DFT results

Task: estimate the r²SCAN result for Au3Ti4N3 (R-3m).
Answer: net magnetization 0.00 μB/atom